GGA-PBEsol run on otherwise H-covered Si(110), band of the Si-Si stretch of SiH3 bonded to Si (mixed with the Ge-Si stretch of SiH2 bonded to Ge and Si; one mode per cell) at the reacting site after the step Si2H6(g) → Si2H5* + H* (at two bonded surface atoms (bare Si and bare Ge)), 1.3 nm² cell (remark: the product may have lower forms) finished: average interatomic distance in the bonds that stretch = 2.340 Å
rev-vdW-DF2 run on hydroxylated α-Al2O3(0001), with 15.3 bridging OH per nm², band of the antisymmetric Al-O stretch of O bonded to two Al and Hf (mixed with the skeletal bend at Hf bonded to Cl and three O; 3 modes per cell) at the reacting site after the step O-H* + (O)2HfCl2* → (O)3HfCl* + HCl (earlier: HfCl4 binds at O-H and loses Cl as HCl, then the grafted group loses Cl as HCl to another O-H), 1.4 nm² cell (remark: the product may have lower forms) finished: average interatomic distance in the bonds that stretch = 1.831 Å
r2SCAN+rVV10 run on β-Si3N4(10-10) with 4.5 NH2 and 4.5 NH per nm², band of the Si-N stretch of NH2 bonded to Hf and Si (mixed with the rock of NH2 bonded to Hf and Si; one mode per cell) at the reacting site after the step N-H* + HfCl4 → N-HfCl3* + HCl, 1.3 nm² cell (remark: the product may have lower forms) finished: average interatomic distance in the bonds that stretch = 1.797 Å, longitudinal interatomic force constant (Cartesian IFC) of the bond = 12.4 eV/Å², band composition (share of the assigned motion) = 61 %
r2SCAN+rVV10 run on α-cristobalite SiO2(101) with a single-silanol density of 4.9 nm⁻², band of the antisymmetric C-H stretch of CH3 bonded to N (the higher in wavenumber of 2 such; 5 modes per cell) at the reacting site before the step O-Mo(NMe2)3* → O-MoH(NMe2)2* + MeN=CH2 (earlier: Mo(NMe2)4 binds at O-H and loses NMe2 as HNMe2), cell area 1.6 nm² finished: average interatomic distance in the bonds that stretch = 1.092 Å, longitudinal interatomic force constant (Cartesian IFC) of the bond = 30.0 eV/Å²